[r2SCAN+rVV10 with HSE06 band edges] rhombohedral Sb₂Te₃ [R3̄m], substitutional copper on the antimony site (remark: a further charge may be stable; this method missed its lab check): highest stable charge state = 0.00 e, lowest stable net charge = -2 e
[a collision-limit estimate on r2SCAN-D4//PBE0-D3(BJ)] the gas-phase reaction WCl5(NH2Me) → WCl5 + MeNH2 (remark: not checked against measurements; spin-orbit coupling is treated only roughly): log₁₀ of the upper-bound high-pressure-limit rate coefficient in s⁻¹ at 200 °C = 4.4, log₁₀ of the upper-bound high-pressure-limit rate coefficient in s⁻¹ at 300 °C = 6.8, log₁₀ of the upper-bound high-pressure-limit rate coefficient in s⁻¹ at 400 °C = 8.5
[r²SCAN] A-La₂O₃, substitutional zinc on the lanthanum site: zinc Bader net charge at a total defect charge of +1 = 1.29 e, zinc Bader net charge at a total defect charge of -1 = 1.27 e, zinc Bader net charge at a total defect charge of -3 = 0.13 e
[rev-vdW-DF2] HCHO adsorbed on Co/Si-terminated CoSi(100) (remark: this method missed its lab check on binding energies): free energy of adsorption with harmonic vibrational contributions at 200 °C and 10 Pa = -0.20 eV, free energy of adsorption with harmonic vibrational contributions at 300 °C and 10 Pa = 0.06 eV, free energy of adsorption with harmonic vibrational contributions at 400 °C and 10 Pa = 0.31 eV
[transition-state theory on r2SCAN+rVV10] single Mo adatom at a close-packed Mo(110) step with Si occupying half of the edge sites in alternation (remark: this method missed its lab check on barriers; the adatom is metastable, as it's lower once it enters or rearranges the surface; the slab's magnetism may be an artefact; the added element's arrangement is assumed): hop-over (roll-over) step-descent rate per path at 25 °C = 2.8e-15 s⁻¹, hop-over (roll-over) step-descent rate per path at 100 °C = 8e-10 s⁻¹, hop-over (roll-over) step-descent rate per path at 250 °C = 0.0014 s⁻¹, hop-over (roll-over) step-descent rate per path at 400 °C = 3.8 s⁻¹
[DD-RSH-CAM] diamond cubic Si, interstitial zinc atom (remark: a lower state may be missing; a less sure level; may be too deep; this method missed its lab check): (+1/0) thermodynamic transition level above the valence band edge = 0.70 eV, (+1/0) thermodynamic transition level below the conduction band edge = 0.39 eV
[rev-vdW-DF2] Al-terminated RuAl(100) slab with adsorbed cyclo[CH₂CH₂CH₂CH₂CH₂CH]: d(C_ads–Al_surf), shortest = 2.04 Å, d(C–C) in the adsorbate = 1.53 Å
[CCSD(T)//PBE0-D3(BJ)] the gas-phase reaction Be(OH)2 → Be(OH) + OH (remark: not checked against measurements): bond dissociation enthalpy, ΔH_298 = 578.3 kJ mol⁻¹
[r2SCAN+rVV10] amorphous MoO₃ with an OH density of 4.1 nm⁻², as a model of native Mo oxide, reaction O-H* + Hf(NMe2)4 → O-Hf(NMe2)3* + HNMe2 (Hf(NMe2)4 = tetrakis(dimethylamido)hafnium) at a full inhibitor layer of acetic acid (bound by AcOH + OH* → C2H3O2* + H2O; 4.1 per nm²), less one molecule per cell,, 1.46 nm² supercell (remark: not checked against measurements; a structure isn't fully relaxed; from a constrained structure, not a true saddle; one patch of a glass that a learned potential made; the reference layer relaxed to a lower form; the true top may be higher): E_TS − E(separated reactants) = -1.67 eV
[optB88-vdW//rev-vdW-DF2] HCOO* on CH₂CHCH₂-precovered Rh(111), 3.0 CH₂CHCH₂ nm⁻², surface cell area 1.01 nm² (remark: the same calculation in rev-vdW-DF2 missed its lab check on clean surfaces): formation energy E_f with respect to gaseous H₂O, CH₄ and H₂ = 0.89 eV, change in adsorption energy relative to the clean surface (positive = weaker binding) = -0.09 eV
[ωB97M-V//ωB97X-D3(BJ)] F-loss channel forming CI⁻ in DEA to gaseous CFI (remark: not checked against measurements): thermochemical onset at 0 K = 3.28 eV
[HSE06 + transition-state theory with a kT/h prefactor] oxygen vacancy near the a-Al₂O₃/a-In₃GaZn₂O₈ interface, 6.7 Å into the amorphous In3GaZn2O8 from interface 2, total charge +2, reaction: H in the O vacancy + H on a nearby anion → the vacancy + H2 (remark: one path at one site in one model; an end point may not be fully relaxed; not checked against measurements): common logarithm of the forward rate coefficient in s⁻¹, with zero-point correction, at 125 °C = 9.5, common logarithm of the forward rate coefficient in s⁻¹, with zero-point correction, at 400 °C = 11.1
[B2GP-PLYP-D3(BJ)//ωB97X-D3(BJ)] Al(OH)₂ + Cl⁻ channel of DEA to gaseous AlCl(OH)₂ (remark: not checked against measurements): thermochemical onset at 0 K = 1.54 eV
[RPBE] the Si vacancy on Si-terminated C40 VSi2(10-12), ideal cut, lowest-energy termination (remark: the same calculation in r2SCAN missed its lab check on pure metals' adatoms; uses lower magnetic states in which it wasn't relaxed; this ideal face wouldn't be stable in equilibrium): migration barrier along [010] = 0.55 eV, diffusion activation energy Q = E_f + E_m along [010], stoichiometric crystal at 300 °C = 1.22 eV, hopping barrier across [010] = 1.34 eV, diffusion activation energy Q = E_f + E_m across [010], stoichiometric crystal at 300 °C = 2.01 eV
[r2SCAN+rVV10] amorphous Si3N4 with 4.3 NH2 and 4.3 NH per nm², carrying the product of N-H* + MoO2Br2 → N-MoO2Br* + HBr, reaction MoO2Br* + H2 → MoHO2* + HBr, 1.16 nm² cell (remark: not checked against measurements; its edge-sharing tetrahedra may be unusually reactive; one patch of a glass that a learned potential made; the precursor's own reaction is doubtful; the slab has a lower form): barrier height measured from the adsorbed state = 1.08 eV, E_TS − E(separated reactants) = 0.98 eV, ΔE_r for non-interacting reactants going to non-interacting products = 1.45 eV
[HSE06-D3(BJ) on r2SCAN+rVV10 geometries] bilayer of WSSe (Se-W-S from the bottom) on MoSSe (S-Mo-Se from the bottom) in AbA CaC stacking, bottom-up stacking notation, uppercase anions, strained into a commensurate 1×1 cell (remark: not checked against measurements; sensitive to the layer spacing, which this method didn't relax): energy relative to AbA BcB stacking = -1.60 meV per unit cell
[r2SCAN+rVV10] amorphous Si-O-C network in which 9% of the atoms are C and none are H (model stoichiometry Si₄₂C₁₀O₆₄), reaction Si-O + H2 → Si-H + H-O of one molecule with one Si-O bond, one bond chosen as representative, 1.61 Å long, coordination 4 O at the attacked Si and 2 Si at the leaving O, angle at that O 121° (remark: barely checked against measurements; the glass is a bond-switching model; probably about 0.2 eV too low, to judge by coupled cluster on molecules; the attacked bond doesn't fully break): barrier height ΔE‡ relative to the infinitely separated molecule and glass = 2.23 eV, activation energy relative to the molecule's lowest-energy state next to the bond = 2.36 eV
[CCSD(T)//PBE0-D3(BJ)] gas-phase reaction CoCp2 → CoCp + Cp (remark: not checked against measurements; a ground state's spin is unsure; a large T1 diagnostic; the program warned about an electronic state): bond dissociation enthalpy, ΔH_298 = 428.8 kJ mol⁻¹
[r2SCAN ΔSCF] amorphous mixed oxide of indium, gallium and zinc in the atomic proportions 3:1:1, O atom (of a hydroxyl; neighbours In at 2.14 Å (which has 6 O), In at 2.34 Å (6 O), In at 2.43 Å (5 O); H at 0.969 Å; 0.97 Å from the defect) at interstitial H (charge +1; as a hydroxyl; nearest metals In at 2.5 Å, In at 2.8 Å, In at 2.9 Å, In at 3.1 Å and In at 3.1 Å) (remark: a learned potential made the glass; without the cell's charged background, about 0.2 eV higher per unit of positive charge): core-electron binding energy shift ΔCEBE of O 1s from the O mean in the defect-free film = 1.93 eV
[HSE] YAG (Al₅Y₃O₁₂), substitutional arsenic on the yttrium site, Δμ_i = 0 for all elements, relative to the elemental phases (remark: a hybrid suits this metal reservoir poorly; not checked against measurements): formation energy (E_F = E_g/2) = 8.55 eV, most stable charge state with the Fermi level at midgap = 0.00 e, defect formation energy ΔH_D,q (q = +2, E_F = E_V) = 5.34 eV, defect formation energy ΔH_D,q (q = 0, E_F = E_V) = 8.55 eV
[HSE] 4H-SiC [P6₃mc], substitutional titanium on the carbon site, 4H phase, off-center Ti_C(h) in the +2 charge state, akin to a vacancy-interstitial complex (remark: from a small supercell, whose images affect the defect strongly): on-site force constant of Ti along the softest direction = 20.9 eV/Å², on-site IFC of Ti (intermediate axis) = 28.7 eV/Å², on-site IFC of Ti (stiffest axis) = 32.6 eV/Å²
[RPBE-D3//r2SCAN+rVV10] HCHO adsorbed on hydroxylated α-Al2O3(0001), with 15.3 bridging OH per nm², coverage 0.73 per nm², intact (remark: not checked against measurements): adsorption energy E_ads (negative = exothermic) = -0.47 eV
[r²SCAN] a-InGaZnO₄, In atom (with a share of the trapped electrons; neighbours O at 2.19, 2.25 and 2.28 Å; nearest metal In at 2.80 Å; 1.86 Å from the defect) at an O vacancy (charge 0; the missing O was bonded to 2 In and 1 Ga; nearest metals In at 1.9 Å, In at 1.9 Å, Ga at 3.0 Å, In at 3.1 Å and Ga at 3.5 Å) (remark: such values missed their lab check, which had only other elements; a learned potential made the glass): quadrupole coupling constant C_Q of ¹¹⁵In = -315 MHz, asymmetry η_Q of the quadrupole coupling tensor = 0.25
[scalar-relativistic CCSD(T)] an isolated pair of neutral Ni and Ga atoms, lowest electronic state found, relative to the separate atoms (remark: not checked against measurements): interatomic potential at 1.3 Å = 20.16 eV, interatomic potential at 1.4 Å = 11.67 eV, interatomic potential at 1.5 Å = 6.360 eV, interatomic potential at 1.6 Å = 3.044 eV, interatomic potential at 1.8 Å = -0.230 eV, interatomic potential at 2 Å = -1.478 eV
[RPBE-D3//r2SCAN+rVV10] octafluorocyclobutane adsorbed on bare bixbyite In2O3(111), 0.56 intact molecules per nm² (remark: not checked against measurements): adsorption energy E_ads (negative = exothermic) = -0.26 eV
[LAK on r2SCAN geometries] amorphous In-Ga oxide (In:Ga = 1:5), O atom (bonded to 3 Ga at 1.84 to 1.97 Å), defect-free, quenched sample 1 (remark: such values missed their lab check; a learned potential made the glass): ¹⁷O quadrupolar coupling constant C_Q = 4.39 MHz
[r²SCAN] amorphous mixed oxide of indium, gallium and zinc in the atomic proportions 2:1:2, Zn atom (bonded to 4 O; 3.62 Å from the defect) at an O vacancy holding two H (charge 0; as two H on metals; the missing O was bonded to 3 In and 1 Ga; nearest metals Ga at 1.9 Å, In at 2.3 Å, In at 2.6 Å, In at 2.6 Å and Ga at 3.3 Å) (remark: not checked against measurements; a learned potential made the glass; with the core hole its sign may differ): initial-state ΔBE(Zn 1s) vs. the Zn mean in the defect-free film = 0.18 eV, change in the atom's initial-state Zn 1s binding energy on introducing the defect = -0.16 eV
[DD-PBE0 on HSE06 geometries] zinc-blende GaAs, substitutional chlorine on the arsenic site, charge +1, spin 1/2, about C3v symmetry, nucleus: As with 4 Ga at 2.44 to 2.46 Å, 2.46 Å from the atom with the most spin, mean of 3 alike (remark: this charge is never the stable one): eQV_zz/h at the ⁷⁵As nucleus = -11.8 MHz, spin density integrated over the atom's Voronoi cell = 0.054 electrons
[RPBE on rescaled r2SCAN geometries] MoSi₂ [I4/mmm], isolated [100] nanowire with a diameter of 1.65 nm, made, 51 atoms per unit cell, composition Mo₁₇Si₃₄ (remark: not checked against measurements): excess energy with respect to bulk at 0 K = 0.464 eV per atom, energy relative to bulk, normalised to the nominal surface area (T = 0 K) = 2.25 J m⁻²
[ωB97X-D3(BJ) (ωB97X-V for some structures)] gas-phase reaction MoO2Br2 + Si(NH2)4 → MoO(NHSi(NH2)3)(OH)Br2, second reactant: a molecular model of an amino group; surface modeled: silicon nitride (remark: another of the model's groups binds in the highest saddle, which may lie too low): activation entropy ΔS‡ at 298 K and 1 bar for the singlet pathway from isolated reactants = -185.4 J/(mol K), ΔZPE‡ (singlet, relative to separated reactants) = -4.7 kJ mol⁻¹
[HSE06 on r2SCAN+rVV10 geometries] Pca2₁ HfO₂ with 6.25% Al on cation sites, compensated by vacancies on 1.56% of O sites, uniform switching with polar-spacer interchange, (001) film, ε_biax = 0%, one quasirandom Hf₃₀Al₂O₆₃ cell: computed band gap (at the transition state) = 5.50 eV
[RPBE-D3//r2SCAN+rVV10] F2 adsorbed on fluorinated monoclinic HfO2(001), with 7.6 bridging F per nm², coverage 0.95 per nm², intact (remark: not checked against measurements; one of several forms of this termination; the surface is metastable, as it has a lower form; at best metastable, as a reacted form is lower in r2SCAN+rVV10): adsorption energy E_ads (negative = exothermic) = -0.04 eV